Co substituting for Ru at the Σ5 (310)[001] symmetric tilt grain boundary in CsCl-type RuAl, substituting for Ru 3.2 Å from the boundary plane, one solute atom per 0.84 nm²; DFT (r2SCAN) (remark: not checked against measurements); solute segregation energy, referenced to a substitutional site in bulk RuAl (negative values favour segregation): 0.10 eV